When a Br atom (in Br3Ti; bonded to Ti; accepting an H bond from O) of the adsorbed product of the step O-H* + TiBr4 → O-TiBr3* + HBr on hydroxylated (001) surface of anatase TiO<sub>2</sub> with 4.7 terminal OH groups per nm² (coverage 0.78 per nm²) is calculated with r²SCAN+rVV10 (remark: the real surface's full reconstruction is left out; the product may have lower forms), the Br–Ti bond length is 2.36 angstrom, the length of the hydrogen bond accepted from oxygen, measured between H and the acceptor is 2.49 angstrom and the height above the topmost non-hydrogen atom of the adsorbate-free surface is 2.4 angstrom.